[DFT-r2SCAN] Al5Co2Ru3 (P2/m): reflectance at 589 nm = 44.31 %, index of refraction n for 589 nm light = 2.671, index of refraction n for 193 nm light = 2.545, 193 nm extinction coefficient = 1.568
[PET-MAD-S 1.6 (machine-learned potential)] AlInBaF6 (P312) (remark: doubtful: the cell is unstable against strain in DFT): elastic stiffness c11 = 32.89 GPa, elastic stiffness c12 = 102.4 GPa, elastic stiffness c13 = 15.29 GPa, elastic stiffness c33 = 39.66 GPa, elastic stiffness c44 = 12.48 GPa
[r²SCAN+D3(BJ)] SnTi2Se6 (P-31m), pressure: 1 GPa: relative volume change = -2.829 %
[MACE-MPA-0 (machine-learned potential)] Ag2InGaO4 (P-31m): transverse wave speed cT in a polycrystalline solid = 2.424 km/s, elastic-constant Debye temperature TD = 336.9 K
[SOGGA11] AgBa2LiP2 (P-6m2): bulk modulus B = 38 GPa
[rev-vdW-DF2] TiMoS2Se2 (P-6m2): ρ = 5.157 g/cm³, nearest-neighbor distance averaged over all atoms = 2.489 Å, cell parameter a = 3.317 Å, lattice parameter c = 12.37 Å, average distance from the Ti site to its 6 nearest neighbors = 2.437 Å
[PET-OMAD-S (machine-learned potential)] AlB2-type titanium diboride: formation energy per atom = -1.13 eV/atom [experimental value: formation enthalpy = -323.8 kJ/mol, or -1.119 eV/atom (298 K)]
[DFT (LDA)] AgAuMn (I4mm): net spin moment = 1.32 μB per atom
[DFT-r2SCAN] Cu6Pd2AuPt3 (I4mm), (100) plane strained biaxially by +3%: strain energy Es = 13.61 meV atom⁻¹, average of the two in-plane principal stresses (tension taken as positive) = 4.803 GPa
[HSEsol] PdIr3La2Si4 (P-4m2): calculated band gap = 0.00 eV
[DFT-r2SCAN] NiCoSc6 (Pmmm): calculated band gap = 0.00 eV
[r²SCAN+SOC] Pt3TcO6 (Cmmm), (010) plane strained biaxially by -3%: V/N = 11.0 Å³ per atom
[HSE12s] Ni6Sc2B (Fm-3m), +2.4% strain along the [110] axis, no transverse cell relaxation: calculated band gap = 0.00 eV
[SevenNet-0 (machine-learned potential)] Al2Pt2Ce (P4/nmm): bulk modulus B = 116 GPa
[TM] W3NbS5Te3 (P3m1), (0001) plane strained biaxially by +1.5%: electronic density of states near the Fermi level (within about 0.4 eV) = 0.266 states/eV per atom
[DFT (LDA)] NiPt2Mg (P4/mmm), treated as non-magnetic (remark: doubtful: it includes the strain energy of another functional's geometry): total energy relative to the FM-initialised calculation = -3.95 meV per Ni atom